DFT results

| Crystal | System | Theory | Remark | Result |
|---|---|---|---|---|
| clean (0001) surface of ruthenium | reaction Ru(tmm)(CO)3 → Ru(tmm)(CO)2* + CO* (Ru(tmm)(CO)3 = tricarbonyl(trimethylenemethane)ruthenium) at a full inhibitor layer of acetylacetone (enol) (bound by Hacac → C5H7O2* + ½ H2; 2.5 per nm²), less one molecule per cell,, supercell area of 1.57 nm² | r2SCAN+rVV10 | - | reacting Ru-C distance at the transition state (shorter of two) 1.91 Å; longer of the two reacting Ru-C distances at the TS 2.62 Å; interatomic distance of the reacting Ru–Ru pair in the TS geometry 2.81 Å |
| bare Cu(111) | reaction Ru(tmm)(CO)3 → Ru(tmm)(CO)2* + CO* (Ru(tmm)(CO)3 = tricarbonyl(trimethylenemethane)ruthenium) at a full inhibitor layer of hexanethiol (bound by HexSH → C6H13S* + ½ H2; 6.1 per nm²), less one molecule per cell,, 1.48 nm² cell | r2SCAN+rVV10 | an unconfirmed saddle; the inhibitors move aside, over an unknown barrier | TS bond length of the reacting Ru–C pair 2.66 Å; TS bond length of the reacting C–Cu pair 1.85 Å |